First-principles data

[rVV10] Ga4TeS3H4 (P1): volume per atom = 20.5 Å^3/atom